Calculated properties

We ran a fit to the RPA's screening (on r²SCAN's bands) on MgH$_{2}$ (#61) and found that its inverse screening length is 1.21 Å⁻¹.